First-principles data

compound  symmetry  case  theory  remark  result
cobalt interstitial in amorphous MgSiO$_3$  -  in the -1 charge state, mean over the most stable site of each cell  r2SCAN meta-GGA  this method missed its lab check; a learned potential made the glass  NN distance around Co 2.00 Å
Ru(0001) surface with a 1/4 ML p(2×2) oxygen adlayer in hcp hollow sites  -  surface Ru atom (bonded to H and 9 Ru; 1.2 Å below the adsorbate-free surface's top heavy atom; one of 2 alike) beside intact adsorbed Hf(MeCp)2Me(OMe), surface coverage 0.57 nm⁻²  r²SCAN+rVV10  at best metastable, as a reacted form is lower  r(Ru-H) 2.04 Å; d$_{min}$(Ru–Ru) 2.56 Å; largest bonded Ru–Ru distance 2.73 Å
dissociation of adsorbed SiH$_2$I$_2$ into adsorbed SiH$_2$I and I on the Br-covered, Si-terminated Mo$_3$Si(110) surface (7.4 Br nm⁻²)  -  cell cross-section 1.35 nm^2  harmonic transition-state theory on RPBE//rev-vdW-DF2  the layer rearranges into a higher form than its reference, and a lower one may exist; any barrier to entering the layer is left out  log10 γ (reaction probability per gas-phase collision with the surface, no blocking by the layer, 300 °C) -33.0
gallium zinc oxide (amorphous, 1 Ga per 5 Zn)  -  O atom (of a hydroxyl; neighbours Zn at 2.02 Å (which has 4 O), Zn at 2.06 Å (5 O), Zn at 2.06 Å (4 O); H at 0.975 Å; 0.97 Å from the defect) at interstitial H (charge +1; as a hydroxyl; nearest metals Zn at 2.4 Å, Zn at 2.4 Å, Zn at 2.5 Å, Zn at 2.6 Å and Zn at 2.8 Å)  HSE06 ΔSCF on r²SCAN geometries  a learned potential made the glass; includes a lasting rearrangement of the glass; without the cell's charged background, about 0.2 eV higher per unit of positive charge  ΔE$_B$(O 1s) with respect to the pristine-film O average 1.60 eV
vacant N site with F introduced at the defect near the boundary between Si$_3$N$_4$ and (001)-oriented Si  -  2.1 Å from interface 1 on the amorphous Si$_3$N$_4$ side  HSE06 hybrid DFT  one site in one model; one charge is only metastable; includes a wider rearrangement of the stack; this method missed its lab check  (-1/-2) charge transition level above the Si VBM 2.26 eV
indium gallium oxide (amorphous, 1 In per 1 Ga)  -  O atom (bonded to 2 In and 2 Ga; 3.78 Å from the defect) at interstitial H (charge +1; as a hydroxyl; nearest metals Ga at 2.3 Å, Ga at 2.4 Å, Ga at 2.7 Å, Ga at 2.8 Å and In at 2.9 Å)  r2SCAN meta-GGA  not checked against measurements; a learned potential made the glass; without the cell's charged background, about 0.2 eV higher per unit of positive charge; with the core hole its sign may differ  O 1s binding energy shift without final-state effects, relative to the O average in the defect-free film 1.09 eV; initial-state O 1s core-level binding energy shift relative to the same atom in the defect-free structure 0.25 eV
second transition state in the aqueous cleavage of the Si-C bond of Si(OH)3-C6H5 (a cluster model of a low-k film, as made or after a plasma) by acid hydrolysis with H3O⁺  -  3 further explicit waters, etchant at 1 mol/L, direct path with no adduct; at this point: Si-O forms and Si-C breaks  B3LYP-D4/C-PCM  -  Si-C bond distance (bond to the leaving group) 2.201 Å; absolute value of the imaginary frequency 124 cm-1; incipient Si–O bond length 2.610 Å; entering group–reaction centre–leaving group angle 174 deg
a Ge dangling bond (backed by three Ge) with added F near the interface of nitrided GeO2 on Ge(001)  -  0.9 Å into the Ge from interface 2  r2SCAN meta-GGA  one site in one model; shallow levels aren't counted; a lower structure may be missing  most stable charge state over the full Ge bandgap 0.00 e
AlI$_3$* → AlI$_2$* + I* step on a NiAl(110) slab with Al/Ni termination and 2.4 acac per nm² already adsorbed  -  1.64 nm² cell, acac: acetylacetonate  harmonic transition-state theory on rev-vdW-DF2  this method missed its lab check on clean surfaces' barriers; the saddle has no imaginary mode on a rigid slab; DFT didn't follow the whole path; may be too fast, as any rise to the separated fragments isn't counted  log10 γ (reaction probability per gas-phase collision with the surface, no blocking by the layer, 300 °C) 0.0
beta-silicon nitride  -  Rh at the Si position, charge -2, spin 3/2, about Cs symmetry, nucleus: N with 3 Si at 1.71 to 1.74 Å, 4.53 Å from the atom with the most spin  HSE06 hybrid DFT  -  ¹⁴N principal hyperfine coupling constant (smallest in magnitude) 1.02 MHz; nitrogen-14 hyperfine interaction tensor eigenvalue with the middle absolute value 1.03 MHz; largest-magnitude principal component of the nitrogen-14 hyperfine interaction 1.70 MHz; core spin-polarisation contribution to the ¹⁴N Fermi contact term -0.16 MHz
diamond cubic silicon  Fd$\bar{3}$m  As–S complex (As$_{Si}$–S$_{Si}$), charge 0, spin 1/2, about Cs symmetry, nucleus: Si with 4 Si at 2.36 to 2.37 Å, 5.87 Å from the atom with the most spin, mean of 2 alike  r²SCAN on HSE06 geometries  the cell is far too small for this state; the isotropic part lacks core polarization  ²⁹Si Fermi contact term -20.3 MHz; b(²⁹Si) (A∥ = a + 2b) -0.60 MHz
2H-WSe$_2$ (space group P63/mmc) with Tc replacing 4.17% of the W atoms (6.7×10²⁰ cm⁻³)  -  bulk, supercell with neutral dopants, fixed undoped r2SCAN+rVV10 lattice, Wyckoff site symmetry mm2, spin-orbit coupling omitted  TASK on r²SCAN+rVV10 geometries  not checked against measurements; another form is close in energy, and other methods may prefer it  centroid of the lowest majority-spin Tc d-derived conduction-band level above the VBM 1.49 eV; lowest majority-spin conduction-band Tc d level, bottom relative to E$_{VBM}$ 1.38 eV; top of the lowest spin-majority Tc d-derived band in the CB, measured from the VBM 1.60 eV; fractional occupation of the lowest-energy majority-spin Tc d level in the CB 0.0 %; technetium share of the lowest majority-spin Tc d band in the conduction band 29 %
4H-SiC(0001), with one OH on each top Si atom  -  ordered monolayer of the aminosilane C10H17NSi (O-H* + R-SiMe2(NMe2) → O-SiMe2R* + HNMe2, R = phenyl), 3.05 molecules per nm², 2 per cell  rev-vdW-DF2  not checked against measurements; on the hexagonally stacked one of this polytype's two terraces  monolayer formation energy per molecule from the uncoated substrate and the vapor (negative values favorable) 0.00 eV; grafting energy per unit area from the vapour onto the ungrafted surface (negative = favourable) 0.0 eV/nm²
amorphous In-Ga-Zn-O (In:Ga:Zn = 1:3:2)  -  Zn atom (bonded to 3 O; to 4 O without the defect; 2.06 Å from the defect) at an O vacancy (charge 0; the missing O was bonded to 1 In, 2 Ga and 1 Zn; nearest metals In at 1.6 Å, Ga at 2.0 Å, Zn at 2.1 Å, Ga at 2.2 Å and Zn at 3.6 Å)  r2SCAN meta-GGA  not checked against measurements; a learned potential made the glass; with the core hole its sign may differ  Zn 1s binding energy shift without final-state effects, relative to the Zn average in the defect-free film 0.75 eV; initial-state Zn 1s core-level binding energy shift relative to the same atom in the defect-free structure 0.59 eV
diffusion of carbon along the Σ5 (210)[001] symmetrical tilt grain boundary in body-centered cubic tungsten  -  -  RPBE  the same calculation in r2SCAN missed its lab check; may depend on the cell's width  E$_m$ of interstitial C along [001] 1.06 eV
hydroxylated hexagonal La$_2$O$_3$(0001) surface at a coverage of 10.0 OH nm⁻²  -  C atom (bonded to 3 H and O) of intact adsorbed MeOH, surface coverage 0.83 nm⁻²  r²SCAN on r²SCAN+rVV10 geometries  one of several forms of this termination; the surface is metastable, as it has a lower form; a bond of the surface opens; a little less sure, as it converged slowly  QTAIM charge of C in the presence of the core hole, including the hole's charge -0.60 e; Bader electron gain ΔN of the adsorbate in response to core ionization (overestimates the transferred charge) 0.14